First-principles data

## second transition state for cleavage of the Zr–O bond in the ZrO2 cluster model Zr(OH)3-OZr(OH)3 by HF2⁻ in water, 1 further explicit water, etchant at 1 mol/L, a path on which the metal first binds the new group; at this point: Zr-F forms
B3LYP-D4/C-PCM results
Zr-O distance (bond to the leaving group): 1.990 Å
magnitude of the imaginary frequency: 99 cm-1
Zr-F distance (forming bond): 3.105 Å
angle between the forming bond and the bond to the leaving group: 76 degrees

## 2H-Se2W, O(Se)-Vac(W) complex, 2H, expt. lattice constants, q = -3, Cs defect symmetry
RPBE results
mean distance from O to 2 W neighbours (for the defect's O): 1.969 Å

## reaction Al(CH3)3* → Al(CH3)2* + CH3* on Ru(10-15) precovered with 2.4 Me-amd per nm², 1.69 nm² cell, Me-amd: N,N'-dimethylacetamidinate
harmonic transition-state theory on rev-vdW-DF2 results
remark: this method missed its lab check on clean surfaces' barriers; an adsorbed state may be short-lived; it may split as it lands; the barrier may be far too high, as the path may not begin at the reactant's lowest pose; may be too fast, as any rise to the separated fragments isn't counted
log10 of the forward rate constant in s⁻¹ (200 °C): 7.5
log10 of the forward rate constant in s⁻¹ (300 °C): 8.5
log10 of the forward rate constant in s⁻¹ (400 °C): 9.1

## Si0.5Ge0.5(100)-(2×1), with one H on each dimer atom, surface Ge atom (bonded to 2 H and 2 Ge; 0.1 Å above the adsorbate-free surface's top heavy atom) beside reacted tBuOH (split into C4H9O (on Si) and H (on Ge)), coverage 0.82 per nm²
PBEsol ΔSCF on r2SCAN+rVV10 geometries results
remark: one random arrangement of the alloy; a 3p hole stands in for the 3d one; other products may be lower
core-level Ge 3d5/2 binding energy (from the vacuum level of the adsorbate-free surface, calibrated to one measured line): 34.02 eV
core-level Ge 3d5/2 binding-energy shift (relative to the substrate's own line): 0.33 eV